Compound  Case  Method  Remark  net Mo growth per cycle at 100 °C [atoms/nm²]  net Si growth per cycle at 100 °C [atoms/nm²]
MoBr4/SiHCl3/H2 thermal ALD of MoSi2 on Si-terminated hexagonal MoSi2(10-11)  doses: 10 Pa for 2 s then 100 Pa for 10 s then 100 Pa for 10 s, with 5 s purges  a mean-field microkinetic model on r2SCAN+rVV10//rev-vdW-DF2 (worse than guessing on published processes)  this model missed its lab check; growth from the precursor alone may be false; some by-products' volatility is assumed; saturation is unsure, as dense layers rebuild the surface; no growth of MoSi2, with solid MoBr2 favoured; that may be false, as this functional puts deposition too far uphill  0.00  0.00